{"formula": "Lu2B4O8(C2O4)", "sg": "P-1, No. 2", "xc": "r2SCAN", "volume [Å³ per atom]": 11.8}
{"formula": "V4Cr3Sn", "sg": "Im-3m, No. 229", "xc": "PBE", "volume [Å³ per atom]": 13.6}
{"formula": "BeCN2H(NH2)", "sg": "Cc, No. 9", "xc": "PBE", "volume [Å³ per atom]": 12.4}
{"formula": "Na2MgSnS4", "sg": "I-42m, No. 121", "xc": "r2SCAN", "volume [Å³ per atom]": 25.9}
{"formula": "Hf2Pd2In", "sg": "P4/mbm, No. 127", "xc": "r2SCAN", "volume [Å³ per atom]": 18.9}
{"formula": "SrVReO6", "sg": "P4/nmm, No. 129", "xc": "r2SCAN+U", "volume [Å³ per atom]": 12.4}
{"formula": "Al2CrV2O11", "sg": "Cm", "xc": "r2SCAN", "volume [Å³ per atom]": 13.2}
{"formula": "Co2SbOF5", "sg": "P-1", "xc": "r2SCAN+U", "volume [Å³ per atom]": 12.7}
{"formula": "FeAl3", "sg": "P63/mmc, No. 194", "xc": "PBEsol", "volume [Å³ per atom]": 13.9}
{"formula": "Rb3TlSi2F12", "sg": "P-4m2", "xc": "PBE", "volume [Å³ per atom]": 18.0}
{"formula": "VReBr6", "sg": "R-3", "xc": "r2SCAN+U", "volume [Å³ per atom]": 26.6}
{"formula": "Ni2Mn3O6", "sg": "C2, No. 5", "xc": "r2SCAN+U", "volume [Å³ per atom]": 10.6}